First-principles data

isolated Ir adatom on Ir(111) with 0.25 ML Cl
functional: PBEsol
remark: a lower site may have been missed; the added element's arrangement is assumed
d_min(adatom–Cl) at the saddle point of the lowest-energy hopping path: 2.33 Å
height above the topmost atom of the clean surface at the saddle point of the lowest-barrier hop: 0.11 Å
Bader charge at the saddle point for the most favorable hop: 0.37 e
magnitude of the adatom's Hirshfeld spin moment at the transition state of the lowest-barrier hop: 0.00 μ_B

a single W adatom on Ru(0001) with a quarter monolayer of Cl
functional: r2SCAN+rVV10
remark: it has partly or wholly broken a bond of the surface; the slab's magnetism may be an artefact; the added element's arrangement is assumed
d_min(adatom–Cl) at the saddle point of the lowest-energy hopping path: 2.26 Å
height above the topmost atom of the clean surface at the saddle point of the lowest-barrier hop: -0.01 Å
Bader charge at the saddle point for the most favorable hop: 1.33 e
magnitude of the adatom's Hirshfeld spin moment at the transition state of the lowest-barrier hop: 0.00 μ_B

adsorbed Mo monomer on fully Cl-capped Si(111) (one Cl per topmost Si)
functional: r2SCAN+rVV10
remark: it has partly or wholly broken a bond of the surface
d_min(adatom–Cl) at the saddle point of the lowest-energy hopping path: 2.29 Å
height above the topmost atom of the clean surface at the saddle point of the lowest-barrier hop: -0.59 Å
magnitude of the adatom's Hirshfeld spin moment at the transition state of the lowest-barrier hop: 2.79 μ_B